First-principles data

monoclinic Zr4N3 (space group C2/m, #12); r²SCAN; bulk modulus 210 GPa
tetragonal Ge17Se2 (space group P-4m2, #115); r2SCAN+rVV10; elongation of the equilibrium shape 1; flatness of the equilibrium shape 6.76; share of the equilibrium shape on its main form of face 79 %; mean surface energy of the equilibrium shape 0.36 J/m²; formation energy of a 5 nm particle 0.096 eV per atom
orthorhombic YOsIr (space group Imma, #74); r²SCAN; shear modulus 70 GPa; Young's modulus 190 GPa
CdIn2As2Te (space group P3m1), (01-13) surface; r2SCAN+rVV10; surface energy 0.62 J/m2
tetragonal Ti4RuO2 (space group I4/mmm, #139); r²SCAN; volume 12.0 Å³/atom
Na3TaO4 (space group P4122); r²SCAN; net magnetic moment 0.00 μB/atom
Ge15Se2 (space group P-3m1); HSE06; calculated least direct gap 0.78 eV
orthorhombic LaCu2Al10 (space group Fmmm, #69); r²SCAN; mean energy of a set of vacancies 0.46 eV
tetragonal Mg3AsN (space group I4/mcm, #140); r²SCAN; net magnetic moment 0.00 μB/atom
monoclinic Nb2Mo2O11 (space group C2/m, #12); HSE06; calculated least direct gap 4.01 eV; calculated band gap with spin-orbit coupling 3.16 eV
tetragonal CuAlSi2P4 (space group I-4, #82); HSE06; complexity factor of the holes in HSE06 2.4; hole mass in HSE06, in the lightest direction 0.50 mₑ; hole mass in HSE06, in the heaviest direction 0.56 mₑ; least vertical distance from the holes' band to the next, near its edge, in HSE06 0.02 eV; assured complexity factor of the holes in HSE06 2.4; assured density-of-states mass of the holes in HSE06 0.96 mₑ
trigonal Hf4In2C3 (space group P-3m1, #164); r²SCAN; density 11.19 g/cm³; energy above competing phases 44 meV/atom; cohesive energy 6.72 eV/atom; states at Fermi level 0.34 per eV per atom
CuZnGa2Si3BN8 (space group Pc), Fe on Ga's site; derived from HSE06, and from the study of a defect (r2SCAN, against HSE06's band edges); distance of Fe's acceptor level from the nearer band edge 1.70 eV
monoclinic TlNi15CrSi7O32 (space group Cm, #8); r2SCAN+U; formation energy -1.97 eV/atom
monoclinic Ca4Al2Si2O11 (space group C2, #5); r²SCAN; formation energy -3.29 eV/atom
tetragonal Li2MgZrO4 (space group I-4m2, #119), neutral O vacancy (V(O)); r²SCAN; change of the net moment by a vacancy 0.00 μB
orthorhombic Ba3Pd2Te (space group Pmmn, #59); r2SCAN+rVV10; bulk modulus 29 GPa
monoclinic ordered Rb0.5Li0.5O (space group C2/m, #12); r²SCAN; energy above competing phases 22 meV/atom
rhombohedral Li2ZnTi21Se42I (space group R3, #146), scheme: MBD-FI, parts: layers; HSE06 without dispersion (on r2SCAN+rVV10's structures); exfoliation energy in HSE06 without a dispersion term -0.1 meV/Å²
trigonal Ti4Fe7Si (space group P-3m1, #164); r²SCAN; shear modulus 96 GPa; Young's modulus 234 GPa
trigonal Sc2O (space group P-3m1, #164); r2SCAN+rVV10; formation energy -2.16 eV/atom
orthorhombic SrHg2In (space group Cmcm, #63); r2SCAN+rVV10; volume 26.7 Å³/atom
Hf6Ga3Ge6SiTe2 (space group Imm2); r2SCAN+rVV10; shear modulus 58 GPa; Young's modulus 138 GPa
Sr3SnO4(O2) (space group P21/c); r²SCAN; formation energy -2.45 eV/atom